First-principles data

Pt3Se4Te2, sheet, biaxial in-plane strain ε = -1% | AM05 | density of states within about 0.2 eV of the Fermi level: 0.237 states/eV per atom | energy relative to the unstrained cell: 1.769 meV/atom | mean in-plane stress, positive in tension: -2.336 N/m
Co4InBi (P-6m2), at 12 GPa | SCAN (remark: doubtful: the cells may be in different spin or electronic states, so their differences needn't come from the stated change) | density of states within about 0.2 eV of the Fermi level: 0.721 states/eV per atom | spin polarisation near the Fermi level: -41.17 % | largest spin moment on one atom: 1.526 μB
Ta2TiSi6 (C222), -2% uniaxial strain along [010] | DFT-PBEsol | density of states within about 0.2 eV of the Fermi level: 0.229 states/eV per atom | energy relative to the unstrained cell: 6.907 meV/atom | uniaxial stress, positive in tension: -7.888 GPa
chromium niobate (Cmmm) | DFT-PBE | density of states within about 0.2 eV of the Fermi level: 0.158 states/eV per atom | spin polarisation near the Fermi level: 92.77 % | largest spin moment on one atom: 2.326 μB
Ta2CS (R-3m), under biaxial strain of -3.6% in the (10-10) plane, other dimensions fixed | DFT-PBE | density of states within about 0.2 eV of the Fermi level: 0.309 states/eV per atom | mean Fermi velocity: 6.200 10⁵ m/s
NbWO5 (Amm2), ε_biax = +2.4% in the (001) plane | DFT-PBE | density of states within about 0.2 eV of the Fermi level: 0.492 states/eV per atom | energy relative to the unstrained cell: 22.16 meV/atom | mean in-plane stress, positive in tension: 10.36 GPa
CdFeOS (R3m), uniaxial strain ε = -0.5% along [0001] | DFT-PBEsol (remark: doubtful: the average over energy may be far from the value at the Fermi level itself, and can even change the other way) | density of states within about 0.2 eV of the Fermi level: 0.699 states/eV per atom
TaWS2Se2 (P3m1), ε_biax = -1.2% in the (0001) plane | r²SCAN+rVV10 | density of states within about 0.2 eV of the Fermi level: 0.402 states/eV per atom
SmTe (P63/mmc), started as NiAs type | DFT-PBE | density of states within about 0.2 eV of the Fermi level: 3.617 states/eV per atom | mean Fermi velocity: 0.297 10⁵ m/s | spin polarisation near the Fermi level: 99.09 % | largest spin moment on one atom: 5.747 μB
Li2RhAl (F-43m), uniaxial strain ε = +3.6% along [110] | DFT-r2SCAN | density of states within about 0.2 eV of the Fermi level: 0.320 states/eV per atom | mean Fermi velocity: 7.996 10⁵ m/s | uniaxial stress, positive in tension: 4.388 GPa
indium (P63/mmc) | DFT-PBEsol (remark: doubtful) | density of states within about 0.2 eV of the Fermi level: 0.456 states/eV per atom | mean Fermi velocity: 10.40 10⁵ m/s
InAlNSb (P3m1) | vdW-DF | density of states within about 0.2 eV of the Fermi level: 0.215 states/eV per atom
Ti5C2N3 (C2/m), ε_biax = +0.5% in the (001) plane | DFT-r2SCAN | density of states within about 0.2 eV of the Fermi level: 0.337 states/eV per atom | energy relative to the unstrained cell: 0.886 meV/atom | mean in-plane stress, positive in tension: 3.147 GPa
NiInSn2 (P-6m2), lattice parameters set to AuInSn2 values | DFT-r2SCAN (remark: doubtful) | density of states within about 0.2 eV of the Fermi level: 0.682 states/eV per atom
HfTiSi2 (Pmmm) | DFT-PBEsol | density of states within about 0.2 eV of the Fermi level: 0.490 states/eV per atom | mean Fermi velocity: 4.614 10⁵ m/s
Zr3TiN4 (Pmmm), -1.6% biaxial strain in the (010) plane | DFT-PBE | density of states within about 0.2 eV of the Fermi level: 0.372 states/eV per atom | energy relative to the unstrained cell: 11.70 meV/atom | mean in-plane stress, positive in tension: -10.30 GPa
TiHfCN (P4/mmm), ε_biax = +1% in the (001) plane | DFT (LDA) | density of states within about 0.2 eV of the Fermi level: 0.282 states/eV per atom | mean Fermi velocity: 6.851 10⁵ m/s | energy relative to the unstrained cell: 4.596 meV/atom | mean in-plane stress, positive in tension: 6.984 GPa
SiTi (I-4m2), lattice parameters set to SiSn values | DFT-PBEsol | density of states within about 0.2 eV of the Fermi level: 0.548 states/eV per atom | mean Fermi velocity: 2.986 10⁵ m/s
lithium aluminide (Fd-3m), lattice parameters set to LiGa values | DFT-r2SCAN | density of states within about 0.2 eV of the Fermi level: 0.132 states/eV per atom
Ba2FeTaO6 (P4/mmm) | DFT-PBE (remark: not the ground state) | density of states within about 0.2 eV of the Fermi level: 0.240 states/eV per atom | spin polarisation near the Fermi level: -51.78 % | largest spin moment on one atom: 3.275 μB
δ′-niobium nitride (P63/mmc), P63/mmc configuration 2 prior to optimization | DFT-r2SCAN | density of states within about 0.2 eV of the Fermi level: 0.179 states/eV per atom | mean Fermi velocity: 4.591 10⁵ m/s
fcc nickel | rev-vdW-DF2 | density of states within about 0.2 eV of the Fermi level: 1.667 states/eV per atom | mean Fermi velocity: 2.796 10⁵ m/s | spin polarisation near the Fermi level: -79.44 % | shear modulus (Hill average): 95.00 GPa | Young's modulus (Hill average): 247.2 GPa | elastic constant C11: 284.7 GPa [measured: shear modulus 78.5 GPa (fcc), Young's modulus 207 GPa (fcc, average), C11 244 GPa (single crystal, 298 K)]
ε-Au3In | DFT-PBE | density of states within about 0.2 eV of the Fermi level: 0.328 states/eV per atom
L12 Au3Ni | DFT (LDA) (remark: doubtful) | density of states within about 0.2 eV of the Fermi level: 0.544 states/eV per atom